First-principles data

compound, case, theory, remark, core-level Sn 3d5/2 binding-energy shift (relative to Sn bonded to 4 N in gaseous Sn(NMe2)4) [eV], initial-state part of the Sn 3d5/2 shift (relative to Sn bonded to 4 N in gaseous Sn(NMe2)4) [eV], final-state (screening) part of the Sn 3d5/2 shift (relative to Sn bonded to 4 N in gaseous Sn(NMe2)4) [eV]
amorphous SiO2 with 4.1 OH per nm², "Sn atom (in C2H6NSn; bonded to N, and to 3 O of the surface) of the adsorbed product of the step O-H* + (O)2Sn(NMe2)2* → (O)3Sn(NMe2)* + HNMe2 (earlier: Sn(NMe2)4 binds at O-H and loses NMe2 as HNMe2, then the grafted group loses NMe2 as HNMe2 to another O-H), coverage 0.69 per nm²", r2SCAN ΔSCF on r2SCAN+rVV10 geometries, "not checked against measurements; one small patch, and a learned potential made the glass; the surface is metastable, as it has a lower form; the product may have lower forms", 1.93, 2.17, -0.24